First-principles data

Compound	Theory	Remark	Result
H on S's site in free-standing monolayer 2H-MoS2	HSE06 hybrid DFT	not checked against measurements	E_f(q=0), references H2 gas and α-S 2.54 eV
I_S in free-standing monolayer 2H-WS2	HSE06 hybrid DFT	a lower bound, as the guest's own compounds aren't counted; not checked against measurements	W-rich formation energy for charge state q = 0, with iodine supplied from solid I 1.52 eV; S-rich formation energy for charge state q = 0, with iodine supplied from solid I 2.89 eV
I on Se's site in free-standing monolayer 2H-WSe2	rev-vdW-DF2	a lower bound, as the guest's own compounds aren't counted; not checked against measurements	W-rich formation energy for charge state q = 0, with iodine supplied from solid I 1.62 eV; Se-rich formation energy for charge state q = 0, with iodine supplied from solid I 2.36 eV
Mo_Te in free-standing monolayer 2H-MoTe2	r2SCAN+rVV10	not checked against measurements	formation energy when neutral (from bcc Mo and solid Te) 4.10 eV; defect formation energy in the neutral charge state, Mo-rich limit 3.76 eV; defect formation energy in the neutral charge state, Te-rich limit 4.76 eV